formula	symmetry	case	method	remark	result
polar orthorhombic (Pca21) Hf$_{0.5}$Zr$_{0.5}$O$_2$ with Sc on 12.5% of the cation sites and compensating vacancies on 3.12% of the O sites	-	(111) film at +2% biaxial strain, one quasi-random Hf14Zr14Sc4O62 cell	DFT-LDA	not checked against measurements; the polar phase is strongly distorted	a lattice parameter 5.170 Å; cell parameter b 5.043 Å; c-axis lattice parameter 5.055 Å
GaN (gallium nitride)	-	Co$_{\mathrm{Ga}}$ defect, charge +1, spin 5/2, about C3v symmetry, nucleus: Ga with 4 N at 1.94 to 1.95 Å, 4.51 Å from the atom with the most spin, mean of 3 alike	PBEsol on HSE06 geometries	the isotropic part lacks core polarization	Fermi contact term for ⁶⁹Ga -0.98 MHz; dipolar hyperfine coupling T(⁶⁹Ga) (A∥ = A$_{iso}$ + 2T) 0.16 MHz
Ga/Mo co-substituted anatase TiO$_2$ with 2 Ga and 1 Mo on the Ti sublattice per 8 f.u.	-	lowest arrangement found, stress-free, space group Cm, the ideal anatase cell's axes a ≤ b	DFT-LDA	the same calculation in r2SCAN+rVV10 missed its lab check	fraction of the a-axis ionic permittivity due to the soft mode 0.47
Ag on Ru's site in amorphous Ru50Zr50	-	mean over sites	r²SCAN	this method missed its lab check; a learned potential made the glass; sites were chosen for an easy hop of the host's atom	excess activation energy of vacancy-mediated hopping over Ru's own (hop barrier difference less vacancy binding) -0.29 eV
reaction Ru(Me-amd)2(CO)2* → Ru(Me-amd)(CO)2* + Me-amd* on Al-terminated RuAl(100) precovered with 22.3 Ru per nm²	-	1.61 nm² cell, Me-amd: N,N'-dimethylacetamidinate	harmonic transition-state theory on r²SCAN+rVV10//rev-vdW-DF2	the same calculation in rev-vdW-DF2 missed its lab check on clean surfaces' barriers; may include the slab's own magnetism; an adsorbed state may be short-lived; the surface itself rearranges; the layer rearranges into a higher form than its reference, and a lower one may exist; the search may have missed a lower arrangement of the layer; no saddle, as the path falls straight to the products; may be too fast, as any rise to the separated fragments isn't counted	log10 of the rate constant of the forward reaction in s⁻¹ at 200 °C 11.5; log10 of the rate constant of the forward reaction in s⁻¹ at 300 °C 11.8; log10 of the rate constant of the forward reaction in s⁻¹ at 400 °C 12.1
AsH3 adsorbed on a free monolayer of MoS2, with one top S in 16 missing	-	coverage 0.72 per nm², intact	r²SCAN+rVV10	-	deformation energy of the surface 0.00 eV; ΔE$_{def}$ of the adsorbate 0.00 eV; interaction energy (E$_{int}$) of the distorted fragments, adsorbate and surface -0.24 eV; non-local van der Waals contribution to the adsorption energy -0.17 eV; ΔZPE of adsorption 0.01 eV; harmonic wavenumber of the highest-frequency adsorbate mode 2196 1/cm
TiAl	P4/mmm	L10 structure, under a constant hydrostatic tension of 2 GPa, in tension along [001], other stresses relaxed, stress and strain counted from the hydrostatic state	GGA-PBEsol	-	true tensile stress at 1% strain 1.14 GPa; true tensile stress at 2.5% strain 2.86 GPa
non-crystalline Ga$_2$O$_3$	-	reaction Ga-O + HCl → Ga-Cl + H-O of one molecule with one Ga-O bond, at one 1.79 Å bond picked for a low transition state and for a low product, with the attacked Ga bonded to 4 O, and the leaving O to 2 Ga at an angle of 103° to the bond, in the product	r²SCAN+rVV10	a learned potential made the glass; other bonds change too; the molecule falls apart with no barrier; the attacked bond doesn't fully break	Ga–O distance for the scissile bond (attacked to departing atom) 2.05 Å; distance from the molecule-derived Cl to the attacked Ga site 2.29 Å; distance d(Cl–H) between the molecule's Cl and the H being transferred 3.81 Å; internuclear distance r from the migrating H to the leaving-group O 0.98 Å
amorphous In-Zn-O with In:Zn = 1:5	-	O atom (bonded to 1 In and 3 Zn at 1.89 to 2.23 Å), defect-free, quenched sample 6	HSE06 on r²SCAN geometries	such values missed their lab check; a learned potential made the glass	¹⁷O C_Q 5.18 MHz
bare α-Al2O3(0001)	-	C atom (bonded to 3 H and B; C-B 1.61 Å) of intact adsorbed BMe3, coverage 0.73 per nm²	HSE06 ΔSCF on r²SCAN+rVV10 geometries	its lab check passed, but had no case like this	C 1s core ionization energy (relative to the vacuum level of the surface with no adsorbate, calibrated using one experimental peak) 289.22 eV
monoclinic HfO2	P21/c	Ca on Hf's site next to Nb on Hf's site, charge 0, spin 1/2, about C1 symmetry, nucleus: Nb with 7 O at 1.86 to 2.32 Å, part of the defect, 3.73 Å from the atom with the most spin	PBEsol on HSE06 geometries	transition-metal guests' couplings missed their lab check; this charge is never the stable one	⁹³Nb isotropic hyperfine coupling constant -2.87 MHz; axial part (A∥ − A$_{iso}$)/2 of the niobium-93 hyperfine tensor -0.28 MHz
HfO$_2$:(Mg,Nb) in the polar Pca2₁ phase, on 3.12% and 6.25% of cation sites respectively	-	stress-free, one quasi-random Hf29Nb2MgO64 cell, uniform polarization reversal with the polar and spacer layers swapping roles	HSE06 on r²SCAN+rVV10 geometries	not checked against measurements; may be too low, as this method's own top may lie elsewhere; another path to the same state is lower	energy barrier for polarization reversal 36.2 meV per formula unit
first intermediate in the aqueous cleavage of the Si-N bond of Si(OH)F2-NHSiH3 (a cluster model of silicon nitride) by two HF	-	3 further explicit waters, etchant at 1 mol/L, its parts already together, associative path; at this point: adduct	B3LYP-D4/C-PCM	-	Si–N distance to the leaving group 1.768 Å
F-43m InSb containing 2.3×10²⁰ cm⁻³ of S_Sb defects (1.56% of Sb sites)	-	periodic array of neutral dopants, at the undoped r2SCAN+rVV10 lattice, no spin-orbit coupling	TASK on r²SCAN geometries	not checked against measurements	VBM energy of the doped crystal relative to the pristine VBM, after alignment at the host cores -0.035 eV; Bloch character retained by the valence band edge 97 %; percentage contribution of sulfur to the valence band maximum (VBM) 0.3 %; CBM shift upon doping, with host-core alignment -0.130 eV; unfolded spectral weight of the conduction band minimum 90 %; CBM weight on S 1.5 %
amorphous In-Ga-O with In:Ga = 1:2	-	O atom (neighbours Ga at 1.90 Å (which has 4 O), Ga at 1.95 Å (4 O), Ga at 2.16 Å (5 O), In at 2.29 Å (6 O); 2.85 Å from the defect) at an O vacancy holding one H (charge -1; as H on metal; the missing O was bonded to 1 In and 2 Ga; nearest metals Ga at 1.5 Å, In at 1.6 Å, Ga at 2.3 Å, Ga at 3.3 Å and In at 3.4 Å)	HSE06 on r²SCAN geometries	such values missed their lab check; a learned potential made the glass; metals trap two of the electrons, and in HSE06 such forms are almost never as stable as charge +1	¹⁷O C_Q -2.99 MHz; asymmetry parameter η of the electric field gradient tensor 0.28
amorphous Ga-Zn-O with Ga:Zn = 5:1	-	O atom (bonded to 3 Ga; 3.74 Å from the defect) at interstitial H (charge +1; as a hydroxyl; nearest metals Ga at 2.3 Å, Ga at 2.3 Å, Ga at 2.5 Å, Ga at 3.3 Å and Ga at 3.3 Å)	r²SCAN	such values missed their lab check; a learned potential made the glass	¹⁷O C_Q 5.28 MHz; asymmetry parameter η of the electric field gradient tensor 0.38
AlN (aluminum nitride)	-	Ti$_{\mathrm{Al}}$-H$_{\mathrm{i}}$, charge +1, spin 1/2, about Cs symmetry, nucleus: Ti with 4 N at 1.94 to 2.14 Å, part of the defect and with the most spin	DD-PBE0 on HSE06 geometries	this charge is never the stable one	net spin within the atom's Voronoi cell 0.881 electrons
organosilicate glass (SiCOH) with CH3/Si = 1 (Si$_{22}$C$_{22}$O$_{33}$H$_{66}$ model)	-	reaction Si-O + H2S → Si-SH + H-O of one molecule with one Si-O bond, at one 1.62 Å bond picked as typical, with the attacked Si bonded to 3 O and 1 C, and the leaving O to 2 Si at an angle of 148° to the bond	PBE0-D3(BJ) on r²SCAN+rVV10 geometries	barely checked against measurements; the glass is a bond-switching model; probably about 0.2 eV too low, to judge by coupled cluster on molecules	E$_{TS}$ (vs. free gas + empty glass) 1.66 eV; activation energy E$_a$ from the lowest-energy pre-reaction state at the bond 2.11 eV
reaction AlI3* → AlI2* + I* on Al-terminated θ-CuAl2(001) precovered with 2.2 dmap per nm²	-	1.83 nm² cell, dmap: 1-dimethylamino-2-propoxide	optB88-vdW//rev-vdW-DF2	the same calculation in rev-vdW-DF2 missed its lab check on clean surfaces' barriers; the surface itself rearranges; the clean surface's cell may differ in width; the clean surface's value is doubtful	transition-state energy relative to that on the clean surface, both referenced to the gas phase 0.02 eV
tetragonal GaAlSb$_2$	#115	Fe$_{\mathrm{Al}}$ defect, an ordered alloy	HSE	this method missed its lab check	most positive thermodynamically stable charge state 0.00 e; lowest value of q among the stable charge states -1 e
gas-phase dissociation SiH3(NMe2)⁺ → SiH3 + NMe2⁺ (rearranged)	-	-	ωB97M-V//ωB97X-D3(BJ)	not checked against measurements	0 K dissociation energy 1.52 eV
gaseous HfF(NMe2)3	-	name: tris(dimethylamido)fluorohafnium	binary-encounter-Bethe (BEB) theory on Hartree-Fock orbitals with an ωB97M-V threshold	not checked against measurements	total electron impact ionisation cross-section at 10 eV 0.820 Å²; total electron impact ionisation cross-section at 12 eV 1.84 Å²; total electron impact ionisation cross-section at 15 eV 3.86 Å²
orthorhombic TiSi (titanium monosilicide)	#62	vacancy-mediated migration of rhenium, on Ti's site, paired with a vacancy of Ti, axes b < c < a	RPBE on r²SCAN geometries	not checked against measurements	vacancy–solute binding energy, positive for attraction 0.41 eV
GaAlAs2 (P-4m2) with Be on 6.25% of the Al sites (6.8×10²⁰ cm⁻³)	-	ordered alloy, periodic array of neutral dopants, at the undoped r2SCAN lattice, no spin-orbit coupling	LAK on r²SCAN geometries	not checked against measurements	energy separation of the Γ valley from the lowest conduction band minimum in the undoped crystal 0.143 eV; conduction valley shift (E$_Γ$ − E$_c$)_doped − (E$_Γ$ − E$_c$)_undoped 0.005 eV; energy of the electron valley a fraction 0.94 from Γ toward M, referenced to the CBM, undoped host 0.248 eV; Δ energy of the conduction valley 0.94 of the way from Γ to M above the CBM, doped vs. undoped 0.015 eV